## TaSn3S4Se4 in Pm
HSE06+D3(BJ) results
remark: doubtful: it includes the strain energy of another functional's geometry
formation energy from the elements: -0.61 eV per atom

## BaPtPd2 in C2/m, Va_Pd^0 center, 36-atom cell, chemical potentials of the pure elements
GGA-PBEsol results
defect formation energy: 1.54 eV

## ordered Bi4Te0.5Se1.5S in Pm
r2SCAN+D3(BJ) results
enthalpy of mixing ΔH_mix from the R-3m end members Bi4Se2S and Bi4Te2S: 1.757 meV per atom

## Zn2VO4(100) surface in C2/m, 15.2 Å thick film
optB88-vdW results
remark: doubtful: it includes the strain energy of another functional's geometry
surface energy per unit area: 0.82 J/m2

## PdNi2Au3Sn6 in P-3m1
PET-OMat-S (machine-learned potential) results
bulk modulus B0: 87 GPa

## ordered HfTa0.5Nb1.5N3 in P3m1, Zr_Hf center (site 1 of 2), sublattice concentration 1/8
r²SCAN results
average DOS within approximately ±0.4 eV of the Fermi level: 0.253 states/eV per atom

## MoO2Cl2, N_O center (site 2 of 2) in a sheet, doped with 25% nitrogen
LDA results
calculated maximum bandgap in the neighbourhood of the Fermi energy: 1.773 eV
calculated energy gap between occupied and unoccupied states: 0.000 eV

## In2Ga4AlSb7 in Imm2, Sn_Sb center (next to 1 Ga and 3 In), sublattice concentration 1/14
HSE results
remark: doubtful: the cell isn't fully relaxed
substitutional energy: 1.04 eV